Calculated properties

[r2SCAN-D4//ωB97X-D3(BJ)] gas-phase reaction Si(OCH3)3(CH2CH2CH3) + cyclo[NHSiH2NHSiH2] → Si(OCH3)2(CH2CH2CH3)(NHSiH2NHSiH2OCH3), second reactant: a molecular model of a silazane ring of two Si; surface modeled: silicon nitride (remark: not checked against measurements; a structure keeps a stray imaginary mode; a lower saddle may exist): transition-state enthalpy at 298 K (relative to the separated reactants, singlet path, step 2 of 2) = 11.5 kJ/mol
[a mean-field microkinetic model on rev-vdW-DF2 (worse than guessing on published processes)] thermal ALD of Ni2Al3 on Al-terminated Ni2Al3(10-11) from NiCl2, then AlI3, then H2, doses: 10 Pa for 2 s then 100 Pa for 10 s then 100 Pa for 10 s, with 5 s purges (remark: this model missed its lab check; growth may be false or begin too cold, as the functionals may put it too far downhill; growth from the precursor alone may be false; by-products leave only because the model's crowding weakens their binding; unlimited, CVD-like growth from an endless supply of gas, off the film's composition): net Al growth per cycle (400 °C) = 0.00 atoms/nm², net Ni growth per cycle (400 °C) = 16 atoms/nm²
[r²SCAN] aluminium nitride (AlN) (space group P63mc, no. 186), hydrogen interstitial at an a-type edge dislocation threading along [0001], Burgers vector 1/3⟨11-20⟩, line along [0001], glide plane (1-100), core structure: 4 ring, one defect per 10.0 Å of line: distance from H to its nearest atom (in the bulk, charge +1) = 1.01 Å, Löwdin charge of H (in the bulk, charge +1) = 0.25 e
[ωB97M-V/C-PCM//B3LYP-D4] aqueous oxidation of the Si-Si bond of SiH(OH)-SiH2 in the ring SiH(OH)(SiH2)5 (a cluster model of amorphous silicon) by peracetic acid, extra explicit H2O: 3, etchant: 1 mol/L, reaction type: multistep oxidation (remark: this method missed its lab check): Gibbs energy barrier at 25 °C (largest rise from the reactants or any minimum reached first) = 92.6 kJ/mol, log10 of the Eyring rate per bond in s⁻¹ (25 °C, 1 mol/L of etchant) = -3.4